Computed values

| formula | space group | functional | shear elastic modulus [GPa] | Young modulus [GPa] |
|---|---|---|---|---|
| monoclinic ordered SnTe0.5S0.5 | P21/m | r2SCAN+rVV10 | 17 | 43 |
| orthorhombic CuMo2O6 | Amm2 | r2SCAN+U | 52 | 135 |
| tetragonal CsLaOs4Si4 | P4/mmm | DFT-PBEsol | 40 | 99 |
| Ag12Ge6OS12 | P1 | DFT (r2SCAN) | 16 | 42 |